Calculated properties

formula, space group, case, method, remark, result
trigonal Ni7Cu2, #162, -, PBEsol, -, cell volume per atom 10.6 A^3/atom
monoclinic LiSc2NbO6, #14, -, PBEsol, -, calculated direct band gap 3.455 eV
tetragonal Ta3MoC4, #139, -, r2SCAN, -, cell volume per atom 10.9 A^3/atom
MgAl2O4 spinel, -, -1.5% axial strain in the [111] direction, MACE-MPA-0 (machine-learned potential), -, E(ε) − E(0) 2.317 meV/atom; uniaxial tensile stress (negative in compression) -5.100 GPa
Ag12In3Sn, Im-3m, -, PBEsol, -, cell volume per atom 17.8 A^3/atom
cubic Ba3ScO, #221, -, r2SCAN, -, E_form -0.84 eV/atom
C5F3BrOS, P21/c, -, rVV10, doubtful: it relaxed to a cell whose proportions differ from the given one's by over 8%, E_form -0.67 eV/atom
triclinic Cu2ZnSiSSe3, #1, -, PET-OMAD-S (machine-learned potential), -, cell volume per atom 19.9 A^3/atom
trigonal SrPbTeO6, #149, -, MACE-MPA-0 (machine-learned potential), -, arithmetic mean of the Voigt and Reuss shear moduli 37.75 GPa; VRH Young's modulus 97.69 GPa; c11 179.4 GPa; c12 96.68 GPa; c13 34.68 GPa; c33 91.15 GPa
Fe2Co2Al3Si, P4/mmm, P4/mmm order with 8% unlike pairs, N12, "doubtful: the run may have ended in a false, metastable or unconverged electronic or spin state", net spin moment 0.02 μB/atom
CaIn2Sb, P4/mmm, at 4.5 GPa, mBEEF, -, cell volume per atom 24.5 A^3/atom
monoclinic Ta2Re4Mo, #12, -, HSE12s, -, N(E) within ~0.2 eV of E_F 0.551 states/eV per atom